Formula, Symmetry, Functional, Result
tetragonal RbTl₂TaSe₄, I4̄2m, HSE, calculated Eg 2.84 eV
monoclinic Pb₆SnS₃Se₄, Cm, MACE-MPA-0 (machine-learned potential), B0 42 GPa